IrHfAs (100) (space group Pnma)
functional: r2SCAN+rVV10
surface energy γ: 1.78 J m-2

Al$_2$BiLaO$_6$ (space group R3)
functional: a learned potential, harmonic, on a structure that the potential relaxed and DFT didn't
frequency of the softest zone-centre optic mode with a machine-learning interatomic potential (negative when imaginary): 70 cm⁻¹
ML-potential frequency of the top Gamma-point phonon excluding the LO shift: 775 cm⁻¹
lowest vibrational wavenumber among modes that double the unit cell (machine-learned force field, negative when imaginary): 59 cm⁻¹
wavenumber of the largest imaginary mode from a machine-learned force field (written as negative, 0 if absent): 0 cm⁻¹
highest phonon wavenumber calculated with a machine-learning force field: 778 cm⁻¹
⟨ω$_{ph}$⟩ (ML potential): 374 cm⁻¹

Al$_4$Ag (space group R$\bar{3}$m)
functional: DFT-r2SCAN
crystal density: 4.43 g/cm³
energy relative to competing phases: 10 meV/atom
energy of cohesion: 3.45 eV per atom
electronic DOS g(E$_F$): 0.31 per eV per atom

AuPt$_2$CaB (space group P4/nmm)
functional: DFT-r2SCAN
net spin moment: 0.00 μB/atom